- As at the bcc Mo Σ19 (116)[1-10] symmetric tilt boundary, on the most open Mo site of the GB, 1 solute/0.61 nm²: r²SCAN (remark: this method missed its lab check) segregation energy relative to a substitutional site in bulk Mo (negative = favorable segregation) -0.74 eV